With DFT (PBEsol), we obtain for HfAuSn (F-43m) a volume of 22.1 Å^3/atom.
Calculations on Ba₂Y₂Li₃Ag (I4mm, No. 107) with SevenNet-l3i5 (machine-learned potential) (remark: doubtful: it relaxed to a cell whose proportions differ from the given one's by over 8%) yield a formation energy of 0.07 eV per atom.
Calculations on Ba₃Ca₃Bi₂SbH₃ (R32, No. 155) with HSE06 hybrid DFT yield a theoretical band gap of 1.23 eV.
With DFT (PBEsol), we obtain for CuSnO3 (Pnma) a D_calc of 7.017 g/cm3, an average nearest-neighbour interatomic distance of 1.995 Å, a lattice parameter along the a axis of 5.345 Å, a lattice constant b of 7.647 Å, a c of 5.332 Å and an average distance from the Cu site to its 8 nearest neighbors of 2.379 Å.
Calculations on Sb₄Se₃ (Pnma, No. 62) (0.5 GPa) with r2SCAN+D3(BJ) yield a longest Sb–X distance (X = first-shell neighbor) of 2.880 Å and a change in cell volume of -3.950 %.
Calculations on Ta5Nb3Pt2 (Amm2) with r2SCAN meta-GGA yield a D_calc of 15.00 g/cm3, an average nearest-neighbour interatomic distance of 2.776 Å, a lattice parameter along the a axis of 3.554 Å, a lattice constant b of 4.377 Å, a c of 22.39 Å and an avg. distance from Nb to its 14 NNs of 3.052 Å.
With LDA+SOC, we obtain for AlPt₅P (P4/mmm, No. 123) an average DOS within approximately ±0.2 eV of the Fermi level of 0.157 states/eV per atom.
With AM05, we obtain for ordered Cd₀.₇₅Hg₀.₂₅S (R3m, No. 160) (remark: without LO-TO splitting) a highest-frequency Γ mode without LO–TO splitting of 308 cm-1.
With MS0, we obtain for Zr₂AgIn (Cmmm, No. 65) a formation energy of -0.30 eV per atom.
Calculations on ScSb₃Se₄S₂ (Pm, No. 6) with rVV10 yield a direction-averaged hole mass mh (harmonic mean) of 0.253 m_e, a Voigt–Reuss–Hill shear modulus of 19.69 GPa, a Hill-averaged Young's modulus of 49.38 GPa, an ω_max(Γ) of the simulation cell of 260.2 cm-1 and a VRH Poisson's ratio of 0.254.
With DFT (PBEsol), we obtain for CaCdCu (P4/nmm, No. 129) a second-order elastic constant C33 of 75.20 GPa, a second-order elastic constant C44 of 25.65 GPa, a ħω_p (directional average) of 5.600 eV, an intraband plasma frequency ωp (E ∥ ab) of 6.268 eV, a free-carrier plasma energy in the c direction of 3.937 eV and a product of resistivity and electron mean free path, averaged over directions of 11.72 10⁻¹⁶ Ω m².
With rev-vdW-DF2, we obtain for Nb6SnIr (Pm-3) a formation energy of -0.20 eV per atom.